{"compound": "NaAuBaTeSe", "space_group": "P2", "system": "-1.6% uniaxial strain along [010]", "method": "hybrid DFT (HSE06)", "calculated band gap [eV]": 2.74}